## IrCl* dissociation to Ir* and Cl* on Ir(111) at a preadsorbed N coverage of 3.9 nm⁻², cell cross-section 1.03 nm^2
RPBE//rev-vdW-DF2 results
reaction barrier measured from the adsorbed reactant: 1.65 eV
reverse barrier referenced to the products adsorbed separately: 0.38 eV
coverage-induced shift of the transition-state energy from its clean-surface value, both relative to the gas phase: 0.79 eV

## NH3* → NH2* + H* on Rh(111) precovered with 11.9 F/nm², cell cross-section 1.01 nm^2
optB88-vdW//rev-vdW-DF2 results
remark: the same calculation in rev-vdW-DF2 missed its lab check on clean surfaces' barriers
reaction barrier measured from the adsorbed reactant: 2.73 eV
coverage-induced shift of the transition-state energy from its clean-surface value, both relative to the gas phase: 0.06 eV

## reaction MoCp2Cl2* → MoCp2Cl* + Cl* on Mo(110)
rev-vdW-DF2 results
remark: this method missed its lab check; it probably has a faster way to split; further bonds break past the saddle
reaction barrier measured from the adsorbed reactant: 0.26 eV
apparent activation energy relative to the gas-phase reactant: -3.02 eV